Calculated properties

When MnScF7 [P21] is calculated with r2SCAN+U and HSE06, the square of the largest thickness-shear coupling factor k is 0.4 %, the largest effective transverse piezoelectric coefficient of a clamped film is 0.21 C/m² and the maximum energy harvesting figure of merit is 0.48 GPa. We ran r2SCAN+U on manganese(II) chromate [Cmcm] (at 300 K) and found that its lattice thermal conductivity (kL) is 6.5 W/m-K, its isotopically pure κph is 6.5 W/m-K, its lattice thermal conductivity at a grain size of 100 nm is 4.7 W/m-K, its thermal diffusivity due to phonons is 2.7 mm²/s, its constant-volume heat capacity is 2.42 MJ/(m³ K) and its heat-capacity-weighted anharmonic linewidth-to-frequency ratio in percent is 2.1.